Simulation summary

| compound | system | functional | remark | result |
|---|---|---|---|---|
| α-cristobalite SiO2(101) with 4.9 single silanols per nm² | reaction O-HfCl3* + H2Se → O-HfCl2(SeH)* + HCl (co-reactant's ligand exchange; following O-H* + HfCl4 → O-HfCl3* + HCl; the grafted Hf is bonded to one O and one OH of the surface), 1.63 nm² cell | transition-state theory on rev-vdW-DF2//r2SCAN+rVV10 | r2SCAN+rVV10 missed its lab check on barriers; a lower path may exist; the products lie above the transition state | log10[k(300 °C)/s⁻¹], starting from the adsorbed state 4.9; log10[k(400 °C)/s⁻¹], starting from the adsorbed state 6.0 |
| Si(110), with one H on each top Si atom | etch step (*Si)(*SiH)2SiF + HF(g) + HF(g) → (*SiH)2SiF2 + *SiH + HF(g) (HF breaking the Si-Si back bond, with a second HF as the proton's relay), 1.25 nm² cell | transition-state theory on RPBE//r2SCAN+rVV10 | r2SCAN+rVV10 missed its lab check on barriers | log base 10 of the per-second reaction rate constant of the adsorbed species at 25 °C -19.4; log base 10 of the per-second reaction rate constant of the adsorbed species at 250 °C -5.6 |
| H-covered Si(001)-2×1, with its top layer of Ge | reaction H* + H* → H2(g) (recombinative desorption) with one atom from each of two neighbouring top atoms that aren't dimerised (GeH-H and GeH-H), 2.36 nm² cell | transition-state theory on HSE06-D3(BJ)//r2SCAN+rVV10 with a CCSD(T) cluster correction | r2SCAN+rVV10 missed its lab check on barriers; a lower path may exist | decadic logarithm of the kinetic constant for passing over the barrier, k in s⁻¹, at 400 °C -3.5; decadic logarithm of the kinetic constant for passing over the barrier, k in s⁻¹, at 600 °C 0.6; decadic logarithm of the kinetic constant for passing over the barrier, k in s⁻¹, at 800 °C 3.1; decadic logarithm of the kinetic constant for passing over the barrier, k in s⁻¹, at 1000 °C 4.9 |